First-principles data

Zr5Se in C2/m by r2SCAN meta-GGA => density 6.83 g/cm³, energy above competing phases 213 meV/atom, cohesive energy 5.48 eV/atom, states at Fermi level 0.87 per eV per atom
pyroxene CaZnGe2O6 by QSGW => theoretical band gap 6.77 eV
triclinic AgNb8Mo3O30(O2) in #1 by r2SCAN meta-GGA => density 4.40 g/cm³, energy above competing phases 100 meV/atom, cohesive energy 6.01 eV/atom
orthorhombic Li2Si2O5 in #37 by r2SCAN meta-GGA => bulk modulus 83 GPa
monoclinic NaCdSbS3 in #15 by r2SCAN meta-GGA => volume 23.6 Å³/atom
rhombohedral LaB2C in #166 by r²SCAN, with faces that a learned potential relaxed and DFT didn't => formation energy of a 5 nm particle, from slabs that a learned potential relaxed and DFT didn't -0.369 eV per atom
monoclinic Ba15SrCu16O24 in #8 by r²SCANh => volume 20.9 Å³/atom
monoclinic Sr8V6O19 in #12, neutral O monovacancy, O-rich by r2SCAN meta-GGA => defect formation energy 3.85 eV
Zr2InN in P63/mmc, interstitial Cl by r2SCAN meta-GGA => binding energy of one added Cl atom -1.91 eV, volume that one added Cl atom takes up 20.1 Å³, change of the cell's net moment with one Cl atom added 0.00 μB
tetragonal Cr3MnAl2 in #99 by r2SCAN meta-GGA => energy of formation -0.15 eV/atom
Li2IrIn in F-43m by r2SCAN meta-GGA => energy of formation -0.32 eV/atom
antiperovskite Ni3ZnC by r2SCAN meta-GGA => density 8.10 g/cm³, energy above competing phases 108 meV/atom, cohesive energy 4.65 eV/atom, states at Fermi level 0.89 per eV per atom